At the WC level, hexagonal FeReGe in No. 194 (cell parameters taken from MnFeGe) shows a density of states within about 0.2 eV of the Fermi level of 1.265 states/eV per atom, a spin polarisation near the Fermi level of -7.60 % and a largest spin moment on one atom of 1.445 μB. According to optB88-vdW, ZrMoSe4 in Cm (on the lattice of TiMoSe4) has a density of states within about 0.2 eV of the Fermi level of 0.494 states/eV per atom.